DFT results

With r2SCAN+rVV10, we obtain for a surface Al atom (bonded to 8 Al, and to Mo of the adsorbate; 0.1 Å below the adsorbate-free surface's top heavy atom) beside reacted MoF6 (split into F4Mo (on Al) and 2 × F (on Al)) on bare Al(111) surface (surface concentration Γ = 0.91 nm⁻²) (remark: other products may be lower) a shortest bond length Al-Al of 2.72 Å, a longest bond length Al-Al of 2.88 Å and a bond length Al-Mo (to the adsorbate) of 2.46 Å.